DFT results

Compound	Space group	Theory	Result
Pd3RuSi8	Pm-3m	PBEsol	energy of formation -0.35 eV per atom
MoMnFeAl	P4mm	WC	calculated band gap 0.00 eV